With GGA-PBEsol, we obtain for BaAu2SiTe3Se (space group P1, #1) a minimum optical phonon frequency ω_min at the Γ point (imaginary modes negative) of 22.45 1/cm.
Calculations on Ru2PtCuAl2 (space group C2, #5) with r2SCAN+rVV10 yield an atomic volume of 14 Å³ per atom.
Calculations on KMg2Cd2As3 (space group R-3m) with r2SCAN+D4+SOC yield an atomic volume of 25 Å³ per atom.
Calculations on Mg2ZnCd3Se4Te2 (space group Cm, #8) with GGA-PBEsol yield an enthalpy of formation of -0.7 eV/atom.
Calculations on CrB-type niobium monoboride (biaxially strained by +1.6% in the (001) plane) with SevenNet-0 (machine-learned potential) yield a minimum optical phonon frequency ω_min at the Γ point (imaginary modes negative) of 113.1 1/cm.
With vdW-DF-cx, we obtain for Pd9AlIn2 (space group Immm, #71) (remark: doubtful: it includes the strain energy of another functional's geometry) an E_mix (ref. Pd3In and Pd3Al, both I4/mmm) of 0.665 meV atom⁻¹.
With HSE, we obtain for ordered In0.25Ga0.25Al0.5N (space group P-42m, #111) (biaxially strained by +2% in the (001) plane) a computed smallest direct gap of 3.067 eV.
Calculations on Bi3SbS4Br4 (space group P1, #1) ((100) in-plane biaxial strain of +2.4%, no out-of-plane cell relaxation) with r2SCAN+D3(BJ) yield a strain energy per atom of 5.842 meV atom⁻¹ and a mean biaxial stress (tension positive) of 1.271 GPa.